WO3 (tungsten(VI) oxide) (P212121), (201)-oriented surface, on: cation
functional: DFT (r2SCAN)
E_ads(H2O) on a metal or metalloid ion: -1.30 eV
E_ads(NH3) on a metal or metalloid ion: -1.71 eV
cation-site adsorption energy of H2O relative to that of NH3: 0.40 eV

TiO2 (titania) (C2/m), (201)-oriented surface, on: cation
functional: DFT (r2SCAN)
remark: with the H2O split
E_ads(H2O) on a metal or metalloid ion: -1.03 eV
cation-site adsorption energy of H2O relative to that of NH3: -0.01 eV